r2SCAN meta-GGA gives tetragonal W2Nb5 (#139) an unscreened plasma frequency of 7.28 eV, a Fermi velocity v_F (rms) of 6.03 ×10⁵ m/s, a ρλ of 6.15 ×10⁻¹⁶ Ω m², an ω_p,min of 6.14 eV, a ħω_p (max) of 7.79 eV and a ρλ product along the best axis of 5.33 ×10⁻¹⁶ Ω m². r2SCAN meta-GGA gives orthorhombic Rh6CoMo5 (#71) an unscreened plasma frequency of 4.71 eV, a Fermi velocity v_F (rms) of 4.29 ×10⁵ m/s, a ρλ of 10.7 ×10⁻¹⁶ Ω m², an ω_p,min of 4.27 eV, a ħω_p (max) of 5.11 eV and a ρλ product along the best axis of 8.80 ×10⁻¹⁶ Ω m². r2SCAN meta-GGA gives Sc8IrCu2 (C2/m) an unscreened plasma frequency of 1.29 eV, a Fermi velocity v_F (rms) of 1.74 ×10⁵ m/s, a ρλ of 55.1 ×10⁻¹⁶ Ω m², an ω_p,min of 1.15 eV, a ħω_p (max) of 1.43 eV and a ρλ product along the best axis of 41.8 ×10⁻¹⁶ Ω m². r2SCAN meta-GGA predicts that monoclinic PtAc2LiO6 (#14) has an unscreened plasma frequency of 1.13 eV, a Fermi velocity v_F (rms) of 1.11 ×10⁵ m/s, a ρλ of 46.7 ×10⁻¹⁶ Ω m², an ω_p,min of 1.03 eV, a ħω_p (max) of 1.23 eV and a ρλ product along the best axis of 40.2 ×10⁻¹⁶ Ω m². r2SCAN meta-GGA gives rhombohedral InCu2RhSc4 (#166) an unscreened plasma frequency of 3.98 eV, a Fermi velocity v_F (rms) of 4.32 ×10⁵ m/s, a ρλ of 13.9 ×10⁻¹⁶ Ω m², an ω_p,min of 3.68 eV, a ħω_p (max) of 4.13 eV and a ρλ product along the best axis of 13.0 ×10⁻¹⁶ Ω m². r2SCAN+rVV10 predicts that NH4Te2·NH3 (P1) has an unscreened plasma frequency of 3.14 eV, a Fermi velocity v_F (rms) of 6.89 ×10⁵ m/s, a ρλ of 42.8 ×10⁻¹⁶ Ω m², an ω_p,min of 0.42 eV, a ħω_p (max) of 5.26 eV and a ρλ product along the best axis of 16.6 ×10⁻¹⁶ Ω m². r2SCAN meta-GGA gives orthorhombic Ga6Pt5Ca3 (#59) an unscreened plasma frequency of 3.91 eV, a Fermi velocity v_F (rms) of 4.69 ×10⁵ m/s, a ρλ of 16.4 ×10⁻¹⁶ Ω m², an ω_p,min of 2.38 eV, a ħω_p (max) of 5.16 eV and a ρλ product along the best axis of 10.0 ×10⁻¹⁶ Ω m². r2SCAN meta-GGA gives orthorhombic CuZrMg14 (#38) an unscreened plasma frequency of 3.63 eV, a Fermi velocity v_F (rms) of 5.23 ×10⁵ m/s, a ρλ of 21.6 ×10⁻¹⁶ Ω m², an ω_p,min of 2.85 eV, a ħω_p (max) of 4.04 eV and a ρλ product along the best axis of 18.4 ×10⁻¹⁶ Ω m². r2SCAN meta-GGA gives cubic diyttrium tricarbide (Y2C3) (#220) an unscreened plasma frequency of 1.38 eV, a Fermi velocity v_F (rms) of 1.98 ×10⁵ m/s and a ρλ of 55.0 ×10⁻¹⁶ Ω m². r2SCAN+rVV10 predicts that monoclinic VCe2Na3Se6 (#12) has an unscreened plasma frequency of 0.19 eV, a Fermi velocity v_F (rms) of 0.15 ×10⁵ m/s, a ρλ of 244 ×10⁻¹⁶ Ω m², an ω_p,min of 0.13 eV, a ħω_p (max) of 0.22 eV and a ρλ product along the best axis of 176 ×10⁻¹⁶ Ω m². r2SCAN meta-GGA gives orthorhombic Zn2Sc3Si3 (#63) an unscreened plasma frequency of 2.78 eV, a Fermi velocity v_F (rms) of 3.28 ×10⁵ m/s, a ρλ of 22.6 ×10⁻¹⁶ Ω m², an ω_p,min of 2.64 eV, a ħω_p (max) of 3.03 eV and a ρλ product along the best axis of 19.0 ×10⁻¹⁶ Ω m². r2SCAN+rVV10 predicts that BaAu2AlSe4 (I222) has an unscreened plasma frequency of 2.17 eV, a Fermi velocity v_F (rms) of 3.85 ×10⁵ m/s, a ρλ of 43.2 ×10⁻¹⁶ Ω m², an ω_p,min of 2.13 eV, a ħω_p (max) of 2.22 eV and a ρλ product along the best axis of 38.1 ×10⁻¹⁶ Ω m². r2SCAN meta-GGA predicts that orthorhombic Pt4Zr (#74) has an unscreened plasma frequency of 3.56 eV, a Fermi velocity v_F (rms) of 3.78 ×10⁵ m/s, a ρλ of 16.0 ×10⁻¹⁶ Ω m², an ω_p,min of 2.70 eV, a ħω_p (max) of 3.96 eV and a ρλ product along the best axis of 13.1 ×10⁻¹⁶ Ω m². r2SCAN meta-GGA predicts that Gd3Mg3TlIn2 (P-62m) has an unscreened plasma frequency of 1.00 eV, a Fermi velocity v_F (rms) of 3.05 ×10⁵ m/s, a ρλ of 161 ×10⁻¹⁶ Ω m², an ω_p,min of 0.76 eV, a ħω_p (max) of 1.35 eV and a ρλ product along the best axis of 95.5 ×10⁻¹⁶ Ω m². r2SCAN meta-GGA gives Sr5Ca2Sn3N2 (Cmmm) an unscreened plasma frequency of 1.58 eV, a Fermi velocity v_F (rms) of 4.27 ×10⁵ m/s, a ρλ of 91.3 ×10⁻¹⁶ Ω m², an ω_p,min of 0.65 eV, a ħω_p (max) of 2.00 eV and a ρλ product along the best axis of 58.6 ×10⁻¹⁶ Ω m². r2SCAN meta-GGA predicts that rhombohedral Zn7Au2Sc3 (#166) has an unscreened plasma frequency of 4.35 eV, a Fermi velocity v_F (rms) of 4.30 ×10⁵ m/s, a ρλ of 12.2 ×10⁻¹⁶ Ω m², an ω_p,min of 4.09 eV, a ħω_p (max) of 4.48 eV and a ρλ product along the best axis of 11.2 ×10⁻¹⁶ Ω m².